Within RPBE ΔSCF on r2SCAN+rVV10 geometries, a surface Cu atom (bonded to 8 Cu, and to Cl of the adsorbate; 0.1 Å above the adsorbate-free surface's top heavy atom) beside intact adsorbed SiMe3Cl on adsorbate-free Cu(100) (coverage 0.99 per nm²) (remark: its lab check passed, but had no case like this) is found to have a core-level Cu 2p3/2 binding energy (from the Fermi level, calibrated to one measured line) of 932.48 eV and a core-level Cu 2p3/2 binding-energy shift (relative to the substrate's own line) of -0.33 eV.